| compound | system | method | remark | result |
|---|---|---|---|---|
| cubic SrTiO3 (Pm-3m) with a 3.7% Sb fraction on the Ti sublattice (6.2×10²⁰ cm⁻³) | periodic array of neutral dopants, at the undoped r2SCAN lattice, site symmetry m-3m | r2SCAN | not checked against measurements; forms that distort the whole host were lower | mean nearest-neighbor distance of Sb 1.953 Å; displacement of Sb from the lattice site 0.00 Å; mean nearest-neighbor distance of the replaced atom in the undoped host 1.953 Å |
| N-site-doped GaN (P63mc, [Sb]/([Sb]+[N]) = 6.25%, N_Sb = 2.7×10²¹ cm⁻³) | ordered neutral dopants, r2SCAN lattice parameters of the pristine host, site symmetry 3m | r2SCAN | not checked against measurements | mean nearest-neighbor distance of Sb 2.309 Å; shortest nearest-neighbor distance of Sb 2.300 Å; longest nearest-neighbor distance of Sb 2.338 Å; displacement of Sb from the lattice site 0.20 Å; mean nearest-neighbor distance of the replaced atom in the undoped host 1.948 Å |